Calculated properties

amorphous phase of In-Ga-Zn-O with 1:3:2 cation stoichiometry, O atom (bonded to 2 Ga and 1 Zn; 3.71 Å from the defect) at interstitial H (charge +1; as a hydroxyl; nearest metals Ga at 2.4 Å, In at 2.7 Å, In at 2.7 Å, Ga at 3.0 Å and Zn at 3.3 Å); HSE06 on r²SCAN geometries (remark: such values missed their lab check; a learned potential made the glass); ¹⁷O C_Q: 5.73 MHz
amorphous InGaZnO₄ quenched at 270 K/ps, O atom (bonded to 1 In, 2 Ga and 1 Zn at 1.91 to 2.23 Å), no defects, quench #7; LAK on r²SCAN geometries (remark: such values missed their lab check; a learned potential made the glass); ¹⁷O C_Q: -1.93 MHz
amorphous phase of In-Ga-Zn-O with 1:2:1 cation stoichiometry, O atom (bonded to 1 In, 2 Ga and 1 Zn; 3.94 Å from the defect) at interstitial H (charge -1; as a hydroxyl; nearest metals Zn at 2.5 Å, Zn at 2.5 Å, Zn at 2.5 Å, Ga at 3.2 Å and Ga at 3.2 Å); r2SCAN (remark: such values missed their lab check; a learned potential made the glass; metals trap two of the electrons, and in HSE06 such forms are almost never as stable as charge +1; includes a lasting rearrangement of the glass); ¹⁷O C_Q: 2.57 MHz; asymmetry parameter η of the electric field gradient tensor: 0.75
amorphous phase of In-Ga-Zn-O with 4:1:1 cation stoichiometry, O atom (bonded to 3 In; 2.81 Å from the defect) at interstitial H (charge -1; as H on metal; nearest metals In at 1.8 Å, In at 2.0 Å, In at 2.4 Å, In at 3.2 Å and In at 3.6 Å); LAK on r²SCAN geometries (remark: such values missed their lab check; a learned potential made the glass; the structure isn't a minimum in HSE06; usually not the lowest form at this charge; includes a lasting rearrangement of the glass); ¹⁷O C_Q: 4.41 MHz
amorphous In-Ga-Zn oxide (In:Ga:Zn = 1:1:2), O atom (bonded to 4 Zn; 2.52 Å from the defect) at an O vacancy (charge +2; the missing O was bonded to 1 In, 1 Ga and 2 Zn; nearest metals Zn at 1.7 Å, In at 2.3 Å, Ga at 2.5 Å, Zn at 3.1 Å and Zn at 3.3 Å); LAK on r²SCAN geometries (remark: such values missed their lab check; a learned potential made the glass; includes a lasting rearrangement of the glass); ¹⁷O C_Q: -1.44 MHz
amorphous In-Zn mixed oxide with a molar In-to-Zn ratio of 2:1, O atom (bonded to 4 In; 3.41 Å from the defect) at interstitial H (charge -1; as H on metal; nearest metals In at 1.9 Å, In at 2.1 Å, In at 3.6 Å, In at 3.7 Å and In at 3.8 Å); r2SCAN (remark: such values missed their lab check; a learned potential made the glass; usually not the lowest form at this charge); ¹⁷O C_Q: 2.39 MHz; asymmetry parameter η of the electric field gradient tensor: 0.57
amorphous phase of In-Ga-Zn-O with 10:1:1 cation stoichiometry, O atom (bonded to 3 In and 1 Zn; 3.27 Å from the defect) at interstitial H (charge -1; as a hydroxyl; nearest metals Zn at 2.3 Å, Ga at 2.4 Å, In at 2.6 Å, In at 2.6 Å and In at 2.9 Å); r2SCAN (remark: such values missed their lab check; a learned potential made the glass; it may ionize in a larger cell; metals trap two of the electrons, and in HSE06 such forms are almost never as stable as charge +1; includes a lasting rearrangement of the glass); ¹⁷O C_Q: 1.69 MHz; asymmetry parameter η of the electric field gradient tensor: 0.85
amorphous In-Ga-Zn oxide (In:Ga:Zn = 2:1:1), O atom (bonded to 4 In; 3.12 Å from the defect) at interstitial H (charge +1; as a hydroxyl; nearest metals Zn at 2.5 Å, Ga at 2.5 Å, In at 2.6 Å, Ga at 2.7 Å and In at 2.8 Å); r2SCAN (remark: such values missed their lab check; a learned potential made the glass); ¹⁷O C_Q: 2.48 MHz; asymmetry parameter η of the electric field gradient tensor: 0.55